formula  symmetry  case  method  remark  total spin magnetic moment of the cell [μ_B]  largest local spin magnetic moment μ_spin [μ_B]
GeSi5N8  Pm  neutral N vacancy (site 7 of 8), 28-atom cell  PBEsol  doubtful  0.457  0.073